{"formula": "AlNiRu₂", "sg": "Fm3̄m, No. 225", "xc": "LDA", "calculated energy band gap [eV]": 0.00}
{"formula": "ZrSnTiS₃Se₃", "sg": "R3, No. 146", "xc": "SevenNet-l3i5+D3(BJ) (machine-learned potential)", "bulk modulus B0 [GPa]": 37}